r2SCAN meta-GGA run on huntite-type YGa3(BO3)4 finished: mass-specific isochoric heat capacity at 298 K = 0.579 J/(g K)
r2SCAN+rVV10 run on AuBrF6 (space group P21) finished: mass-specific isochoric heat capacity at 298 K = 0.427 J/(g K)
r2SCAN meta-GGA run on layered LiRhO2 (space group R-3m) finished: mass-specific isochoric heat capacity at 298 K = 0.541 J/(g K)
r2SCAN meta-GGA run on Ca3Ta2O8 (space group Cmce) finished: mass-specific isochoric heat capacity at 298 K = 0.411 J/(g K)
r2SCAN+rVV10 run on RbCaBr3 (space group Pnma) finished: mass-specific isochoric heat capacity at 298 K = 0.333 J/(g K)
r2SCAN+rVV10 run on RbDyZnTe3 (space group Cmcm) finished: mass-specific isochoric heat capacity at 298 K = 0.210 J/(g K)
r2SCAN meta-GGA run on Mg2SiO4 (space group P-3m1) finished: mass-specific isochoric heat capacity at 298 K = 0.827 J/(g K)
r2SCAN+rVV10 run on In2Se2S (space group C2/m) finished: mass-specific isochoric heat capacity at 298 K = 0.282 J/(g K)
r2SCAN meta-GGA run on BaAl2Si2O8 (space group P21/c) finished: mass-specific isochoric heat capacity at 298 K = 0.557 J/(g K)
r2SCAN meta-GGA run on SrVHO2 (space group P4/mmm) finished: mass-specific isochoric heat capacity at 298 K = 0.512 J/(g K)
r2SCAN+rVV10 run on Na2HPO3·5H2O (space group Pmn21) finished: mass-specific isochoric heat capacity at 298 K = 1.30 J/(g K)
r2SCAN+U run on KAg2FeV2O8 (space group P-3) finished: mass-specific isochoric heat capacity at 298 K = 0.509 J/(g K)
r2SCAN meta-GGA run on CsClO3 (space group R3m) finished: mass-specific isochoric heat capacity at 298 K = 0.434 J/(g K)
r2SCAN+U run on NaMnO2 (space group Pmmn) finished: mass-specific isochoric heat capacity at 298 K = 0.717 J/(g K)
r2SCAN meta-GGA run on MgGaAlO4 (space group P4122) finished: mass-specific isochoric heat capacity at 298 K = 0.647 J/(g K)
r2SCAN+rVV10 run on InAlS3 (space group Cmc21) finished: mass-specific isochoric heat capacity at 298 K = 0.460 J/(g K)